Simulation summary

TS1 along the solution-phase (water) Si-Si bond-cleavage path of SiF$_3$-Si(OH)$_3$, a Si cluster model, by HF, 3 further explicit waters, etchant at 1 mol/L, associative path; at this point: Si-F forms, Si-O forms and H transfer
functional: B3LYP-D4/C-PCM
Si-Si bond distance (bond to the leaving group): 2.339 Å
magnitude of the imaginary wavenumber: 120 cm^-1

third transition state in the aqueous oxidation of the Si-Si bond of Si(OH)3-Si(SiH3)3 (a cluster model of silicon) by peracetic acid, 3 further explicit waters, etchant at 1 mol/L, multistep oxidation; at this point: Si-O forms, Si-Si breaks, O-O breaks and H transfer
functional: B3LYP-D4/C-PCM
Si-Si bond distance (bond to the leaving group): 2.428 Å
magnitude of the imaginary wavenumber: 421 cm^-1

first TS of aqueous H$_2$O$_2$-mediated Si-Si bond oxidation in the silicon model cluster SiH$_2$(SiH$_3$)-SiH$_3$, 1 further explicit water, etchant at 1 mol/L, multistep oxidation; at this point: Si-O forms
functional: B3LYP-D4/C-PCM
Si-Si bond distance (bond to the leaving group): 2.344 Å
magnitude of the imaginary wavenumber: 36 cm^-1

oxidative addition (OA) saddle point of the gas-phase reaction Ru(CH$_2$CHCH$_2$)$_2$ + Si$_2$H$_6$ → Ru(CH$_2$CHCH$_2$)$_2$(SiH$_3$)$_2$, S = 0 pathway, step 2 of 2
functional: ωB97X-D3(BJ)
scissile Si–Si bond distance: 2.75 Å
Mayer index for the Si–Si bond that undergoes scission: 0.27
ruthenium–silicon distance of the shorter bond formed during the reaction: 2.26 Å
Mayer bond order (MBO) of the shorter Ru–Si bond made in the reaction: 0.97
Ru···Si separation for the longer bond made in the reaction: 2.37 Å
Mayer bond order of the longer Ru-Si bond formed in the reaction: 0.75

third intermediate in the aqueous cleavage of the Si-Si bond of SiF3-SiH3 (a cluster model of silicon) by NH2O⁻, 3 further explicit waters, etchant at 1 mol/L, associative path; at this point: adduct
functional: B3LYP-D4/C-PCM
Si-Si bond distance (bond to the leaving group): 2.347 Å
Si-O bond length (entering group): 1.658 Å
entering group–reaction centre–leaving group bond angle: 124 deg

third transition state in the aqueous cleavage of the Si-Si bond of Si(OH)3-Si(SiH3)2GeH3 (a cluster model of SiGe) by F⁻, 3 further explicit waters, etchant at 1 mol/L, associative path; at this point: H transfer
functional: B3LYP-D4/C-PCM
Si-Si bond distance (bond to the leaving group): 4.012 Å
magnitude of the imaginary wavenumber: 1554 cm^-1

second intermediate in the aqueous cleavage of the Si-Si bond of Si(OH)3-Si(SiH3)2GeH3 (a cluster model of SiGe) by HF, 3 further explicit waters, etchant at 1 mol/L, associative path; at this point: with the bond broken and a new group on the center
functional: B3LYP-D4/C-PCM
Si-Si bond distance (bond to the leaving group): 4.299 Å
Si-F bond length (entering group): 1.606 Å
entering group–reaction centre–leaving group bond angle: 125 deg

third transition state in the aqueous cleavage of the Si-Si bond of Si(OH)3-SiH(SiH3)2 (a cluster model of silicon) by water, 3 further explicit waters, in pure water, associative path; at this point: H transfer
functional: B3LYP-D4/C-PCM
Si-Si bond distance (bond to the leaving group): 4.606 Å
magnitude of the imaginary wavenumber: 753 cm^-1

intermediate in the aqueous cleavage of the Si-Si bond of SiH2F-SiH3 (a cluster model of silicon) by OH⁻ with N(CH3)4⁺, 3 further explicit waters, etchant at 1 mol/L, its parts already together, associative path; at this point: adduct
functional: B3LYP-D4/C-PCM
Si-Si bond distance (bond to the leaving group): 2.361 Å
Si-O bond length (entering group): 1.840 Å
entering group–reaction centre–leaving group bond angle: 96 deg

third transition state in the aqueous cleavage of the Si-Si bond of Si(OH)2-Si on an edge of a ten-atom cage cut from silicon and capped with H, as on a (100) face (a cluster model of silicon) by NH2O⁻, 3 further explicit waters, etchant at 1 mol/L, associative path; at this point: H transfer
functional: B3LYP-D4/C-PCM
Si-Si bond distance (bond to the leaving group): 3.939 Å
magnitude of the imaginary wavenumber: 1458 cm^-1